Computed values

## triclinic Ga8SnGeO16 (P-1), (010) biaxial strain, ε = -3%
DFT (PBEsol) results
conduction-band effective mass: 0.27 m₀

## orthorhombic ordered Sc0.75Al0.25N (Cmmm), (001) biaxial strain, ε = +1.6%
DFT (PBEsol) results
remark: without LO-TO splitting
ω_max(Γ): 673 cm^-1

## orthorhombic WVC2 (Pmm2), applied [001]–[100] shear of +1.2%
DFT (r2SCAN) results
near-Fermi-level density of states (DOS, window half-width ≈ 0.2 eV): 0.732 states/eV per atom
average Fermi velocity: 2.909 10⁵ m/s
E(ε) − E(0): 0.761 meV per atom
shear stress: 2.062 GPa

## monoclinic Pd3Ni3GeSi2 (Pm), +3% uniaxial deformation along [100]
DFT-LDA results
calculated VBM–CBM gap: 0.00 eV